With r2SCAN, we obtain for Nb6Mo2Ga [P-3m1, #164] an imaginary dielectric function ε_2 (interband only) at 3 eV of 23 and an imaginary dielectric function ε_2 (interband only) at 5 eV of 14.
With r2SCAN, we obtain for YMgRh4 [F-43m] an imaginary dielectric function ε_2 (interband only) at 0.5 eV of 70, an imaginary dielectric function ε_2 (interband only) at 0.75 eV of 72, an imaginary dielectric function ε_2 (interband only) at 1 eV of 71, an imaginary dielectric function ε_2 (interband only) at 1.25 eV of 46, an imaginary dielectric function ε_2 (interband only) at 1.5 eV of 44 and an imaginary dielectric function ε_2 (interband only) at 2 eV of 25.